We ran PBEsol on Pd6RhCr (P4/mmm, No. 123) (-3% biaxial strain in the (110) plane, other dimensions held) and found that its average DOS within approximately ±0.4 eV of the Fermi level is 1.357 states/eV per atom, its largest on-site spin moment is 2.519 Bohr magnetons, its energy difference ΔE with respect to the unstrained lattice is 38.40 meV per atom and its direction-averaged in-plane stress σ_ip (positive for tension) is -15.80 GPa.
When La3Rh2ZnGa2 (Imm2) is calculated with PBEsol, the average DOS within approximately ±0.4 eV of the Fermi level is 0.774 states/eV per atom and the energy relative to the Amm2 ordering is 0.459 meV per atom.
When ordered PdSe0.5S1.5 (P21, No. 4) (-0.8% biaxial strain in the (001) plane) is calculated with LDA, the average DOS within approximately ±0.4 eV of the Fermi level is 0.152 states/eV per atom.
When InAgRuMg (P-42m, No. 111) is calculated with vdW-DF-cx, the average DOS within approximately ±0.4 eV of the Fermi level is 0.441 states/eV per atom.
We ran LDA on MnCo (P4/mmm, No. 123) and found that its average DOS within approximately ±0.4 eV of the Fermi level is 1.357 states/eV per atom and its largest on-site spin moment is 0.893 Bohr magnetons.
We ran r2SCAN on Cu2Ni3Pt (P-3m1, No. 164) and found that its average DOS within approximately ±0.4 eV of the Fermi level is 0.919 states/eV per atom, its spin polarization P close to the Fermi level is -61.07 %, its Hill-averaged shear modulus G_H is 83.21 GPa, its VRH-averaged elastic modulus E is 219.5 GPa, its c11 is 348.7 GPa and its c12 is 141.3 GPa.
We ran SOGGA on PdCo2Se4 (P-1, No. 2) (P-1 order) and found that its average DOS within approximately ±0.4 eV of the Fermi level is 0.708 states/eV per atom.
We ran r2SCAN+rVV10 on Pt4TaSe10 (C2/m, No. 12) and found that its average DOS within approximately ±0.4 eV of the Fermi level is 0.343 states/eV per atom.
We ran TM on Ni3IrTi3Si5 (R3m, No. 160) (+2% biaxial strain in the (0001) plane) and found that its average DOS within approximately ±0.4 eV of the Fermi level is 0.504 states/eV per atom.
We ran optB88-vdW on NaHg (Cmcm) (at 4 GPa) and found that its average DOS within approximately ±0.4 eV of the Fermi level is 0.367 states/eV per atom.
We ran r2SCAN on IrLa4O7 (C2/m, No. 12) and found that its average DOS within approximately ±0.4 eV of the Fermi level is 0.212 states/eV per atom.
We ran r2SCAN-L on InCoSrO6 (P-31c, No. 163) and found that its average DOS within approximately ±0.4 eV of the Fermi level is 0.644 states/eV per atom, its spin polarization P close to the Fermi level is -99.12 % and its largest on-site spin moment is 1.209 Bohr magnetons.
When GaFeMnV (P-43m, No. 215) is calculated with PBEsol, the average DOS within approximately ±0.4 eV of the Fermi level is 0.716 states/eV per atom, the spin polarization P close to the Fermi level is -53.92 % and the largest on-site spin moment is 0.971 Bohr magnetons.
We ran PBEsol on RuIr5Ta2Si4 (I4/mmm, No. 139) and found that its average DOS within approximately ±0.4 eV of the Fermi level is 0.482 states/eV per atom.
We ran r2SCAN+rVV10 on TiWO4 (I41md, No. 109) (remark: doubtful: the average over energy may be far from the value at the Fermi level itself, and can even change the other way) and found that its average DOS within approximately ±0.4 eV of the Fermi level is 0.516 states/eV per atom.
When Mn2Ti3GaS8 (R-3m) (on the lattice of Mn2Cr3GaS8) is calculated with PBEsol, the average DOS within approximately ±0.4 eV of the Fermi level is 0.561 states/eV per atom, the spin polarization P close to the Fermi level is -34.26 %, the Hill-averaged shear modulus G_H is 27.86 GPa, the VRH-averaged elastic modulus E is 75.80 GPa, the c11 is 127.2 GPa and the c12 is 65.56 GPa.
When CuAgC8As6 (Cm) is calculated with LDA, the average DOS within approximately ±0.4 eV of the Fermi level is 0.242 states/eV per atom.
When Sn6Mn (Cmcm, No. 63) (at 4 GPa) is calculated with r2SCAN, the average DOS within approximately ±0.4 eV of the Fermi level is 0.512 states/eV per atom, the spin polarization P close to the Fermi level is -6.38 % and the largest on-site spin moment is 3.742 Bohr magnetons.
When Nb5TaP6 (Amm2, No. 38) (-3% biaxial strain in the (100) plane) is calculated with r2SCAN, the average DOS within approximately ±0.4 eV of the Fermi level is 0.220 states/eV per atom, the energy difference ΔE with respect to the unstrained lattice is 28.45 meV per atom and the direction-averaged in-plane stress σ_ip (positive for tension) is -9.749 GPa.
When HfZr5N6 (P-62m) (on the lattice of HfZr5O6) is calculated with HISS+SOC, the average DOS within approximately ±0.4 eV of the Fermi level is 0.242 states/eV per atom.
When BeAg2SnTe4 (Fmm2) is calculated with LDA, the average DOS within approximately ±0.4 eV of the Fermi level is 0.303 states/eV per atom.
When NpAlGa (P6/mmm) (P6/mmm order with 40% unlike pairs) is calculated with HSE06, the average DOS within approximately ±0.4 eV of the Fermi level is 0.524 states/eV per atom, the spin polarization P close to the Fermi level is 18.15 % and the largest on-site spin moment is 3.737 Bohr magnetons.
We ran r2SCAN on Zn2Ca2Sr3Ba5 (I4mm, No. 107) (I4mm order with 53% unlike pairs) and found that its average DOS within approximately ±0.4 eV of the Fermi level is 1.237 states/eV per atom and its energy relative to the Imm2 ordering is 8.824 meV per atom.
We ran rVV10 on TiTa2NbS8 (P2/m) (+3.6% shear strain between [100] and [001]) and found that its average DOS within approximately ±0.4 eV of the Fermi level is 0.515 states/eV per atom, its energy difference ΔE with respect to the unstrained lattice is 1.282 meV per atom and its stress in shear is 0.573 GPa.